With DD-PBE0 on HSE06 geometries, we obtain for a defect pair of magnesium replacing aluminum and beryllium replacing aluminum (Mg_Al–Be_Al) in wurtzite AlN (charge -1, spin 1/2, about Cs symmetry, nucleus: Al with 4 N at 1.87 to 1.92 Å, 2.79 Å from the atom with the most spin) (remark: the sign means little, as η is near 1) a ²⁷Al C_Q of 3.78 MHz. With r²SCAN on HSE06 geometries, we obtain for a defect pair of hafnium replacing aluminum and gallium replacing aluminum (Hf_Al–Ga_Al) in θ-Al2O3 (C2/m) (charge 0, spin 1/2, on the Al site with 4 O at a mean 1.77 Å and the Al site with 6 O at a mean 1.93 Å, about C1 symmetry, nucleus: Al with 6 O at 1.79 to 2.01 Å, 3.06 Å from the atom with the most spin) (remark: this charge is never the stable one) a ²⁷Al C_Q of -6.64 MHz and a ∫(ρ↑ − ρ↓) dV over the atom's Voronoi cell of 0.011 electrons.